Computed values

Compound	System	Functional	Highest harmonic vibrational frequency [cm-1]
[Cd(C2O4)(H2O)4] (solvent: water)	octahedral, singlet, ligand bound by 2 carboxyl O; ligand, in any protonation state: oxalate	B3LYP-D4/C-PCM with no outer waters	3828
aqueous C6H10NO6⁺	singlet, protonated at amine N and carboxyl O ×3; ligand, in any protonation state: nitrilotriacetate	B3LYP-D4/C-PCM with no outer waters	3684
aqueous [Sb(HPO4)(OH)2(H2O)]⁻	seesaw, singlet, ligand bound by 1 phosphoryl O, protonated at phosphoryl O; ligand, in any protonation state: phosphate	B3LYP-D4/C-PCM with no outer waters	3828
[Zn(C3H4N2)(OH)(H2O)3]+ in water	trigonal bipyramidal, singlet, ligand bound by 1 ring N, protonated at ring N; ligand, in any protonation state: imidazole	B3LYP-D4/C-PCM with no outer waters	3835
C4H8NO4⁺ in water	singlet, protonated at amine N and carboxyl O ×2; ligand, in any protonation state: L-aspartate	B3LYP-D4/C-PCM with no outer waters	3687
aqueous [TiCl2(H2O)4]⁺	octahedral, doublet	B3LYP-D4/C-PCM with no outer waters	3814
[TiF(H2O)5]3+ cation in aqueous media	octahedral, spin multiplicity 1	B3LYP-D4/C-PCM with no outer waters	3776
aqueous [RhCl5(H2O)]²⁻	octahedral, singlet	B3LYP-D4/C-PCM with no outer waters	3746
[Ti(C2H4NO2)(OH)3(H2O)] (solvent: water)	distorted octahedral, singlet, ligand bound by 1 O on N and 1 carbonyl O, protonated at amide N; ligand, in any protonation state: acetohydroxamate	B3LYP-D4/C-PCM with no outer waters	3830
[NbOCl(OH)3(H2O)]- in aqueous media	geometry: distorted octahedral, multiplicity: 1	B3LYP-D4/C-PCM with no outer waters	3825
[Ti(C4H6NO4)(OH)3(H2O)] (solvent: water)	distorted octahedral, singlet, ligand bound by 1 amine N and 1 carboxyl O, protonated at carboxyl O; ligand, in any protonation state: L-aspartate	B3LYP-D4/C-PCM with no outer waters	3815
aqueous species Ru(NH2OH)(OH)(H2O)4²⁺	octahedral, doublet, ligand bound by 1 amine N, protonated at O on N; ligand, in any protonation state: hydroxylamine	B3LYP-D4/C-PCM with no outer waters	3802
aqueous species SnF6²⁻	octahedral, spin multiplicity 1	B3LYP-D4/C-PCM with no outer waters	528
aqueous [Co(C2H7O7P2)(H2O)4]⁺	octahedral, quartet, ligand bound by 2 phosphoryl O, protonated at alcohol O and phosphoryl O ×3; ligand, in any protonation state: 1-hydroxyethane-1,1-diphosphonate	B3LYP-D4/C-PCM with no outer waters	3824
aqueous [AsO(OH)2]⁻	trigonal pyramidal, singlet	B3LYP-D4/C-PCM with no outer waters	3732
aqueous species Fe(C2H5NO2)(OH)(H2O)4²⁺	octahedral, sextet, ligand bound by 1 carboxyl O, protonated at amine N; ligand, in any protonation state: glycinate	B3LYP-D4/C-PCM with no outer waters	3820
[VCl2(OH)(H2O)3] (solvent: water)	octahedral, spin multiplicity 3	B3LYP-D4/C-PCM with no outer waters	3819
aqueous [MnCl2(H2O)4]⁺	octahedral, quintet	B3LYP-D4/C-PCM with no outer waters	3805
aqueous species In(C2H4N4)(OH)(H2O)4²⁺	octahedral, singlet, ligand bound by 1 ring N, protonated at ring N; ligand, in any protonation state: 3-amino-1,2,4-triazole	B3LYP-D4/C-PCM with no outer waters	3805
[Ga(C4H5NO4)(H2O)3]+ in water	octahedral, singlet, ligand bound by 1 amine N and 2 carboxyl O; ligand, in any protonation state: iminodiacetate	B3LYP-D4/C-PCM with no outer waters	3793
[TaO(C3H2O4)(OH)2(H2O)]- in aqueous media	distorted octahedral, singlet, ligand bound by 2 carboxyl O; ligand, in any protonation state: malonate	B3LYP-D4/C-PCM with no outer waters	3828
aqueous [Si(C4H4O5)(OH)2(H2O)]	trigonal bipyramidal, singlet, ligand bound by 1 alcohol O and 1 carboxyl O, protonated at carboxyl O; ligand, in any protonation state: L-malate	B3LYP-D4/C-PCM with no outer waters	3827
[Zn(C3H5O3)(H2O)5]+ in water	octahedral, singlet, ligand bound by 1 carboxyl O, protonated at alcohol O; ligand, in any protonation state: L-lactate	B3LYP-D4/C-PCM with no outer waters	3827
C7H5O3⁻ in aqueous solution	singlet, protonated at phenolic O; ligand, in any protonation state: salicylate	B3LYP-D4/C-PCM with no outer waters	3206